First-principles data

Fm-3m Ag(111) on P-3m1 Ba5Nb4O15(0001) by r²SCAN+rVV10 with HSE06 band edges (remark: this method failed a lab check: a barrier's change between two metals on one substrate) => electron barrier 0.512 eV, hole barrier 3.59 eV
GaN covered by Be2La2O5 by r²SCAN with hybrid band edges (remark: a learned potential made the glass; this method failed a lab check: barrier for electrons) => electron barrier 1.86 eV